Calculated properties

Q: What does r2SCAN give for N on O's site in amorphous InGaZnO4 (mean over sites) (remark: a learned potential made the glass; not checked against measurements, and a related check on crystals missed; a single hole may be bound too weakly)?
A: The transition level below conduction band (+1/0) is 0.96 eV, the transition level below conduction band (0/-1) is 0.51 eV, the transition level above valence band (+1/0) is 0.41 eV and the transition level above valence band (0/-1) is 0.86 eV.

Q: What does r²SCAN+rVV10 give for the etch step (*O)3TiF + H2O(g) → (*O)2TiF(OH)···*OH (H2O adding across the Ti-O back bond; Ti in place of the reacting Si atom) on α-cristobalite SiO2(101) with 4.9 single silanols per nm² (1.63 nm² cell)?
A: The zero-point correction to the activation barrier (from the adsorbed state) is -0.14 eV, the zero-point correction to the transition-state energy (relative to the separated reactants) is -0.02 eV, the zero-point correction to the adsorption energy before reaction is 0.12 eV and the zero-point correction to the reaction energy (from the separated reactants to the product) is 0.08 eV.